First-principles data

Formula, Space group, Case, Method, Remark, "Binding energy Eb between the vacancy and the B interstitial (zero-point vibrations omitted, positive if binding is favourable) [eV]", "Eb of interstitial B to the vacancy (with ZPE, Eb > 0 for attraction) [eV]"
vanadium disilicide, "P6222, No. 180", "bound B–vacancy pair, with the vacancy on the V site,, boron with 4 Si and 3 V in its coordination shell", DFT-r2SCAN, not checked against measurements, 0.46, 0.45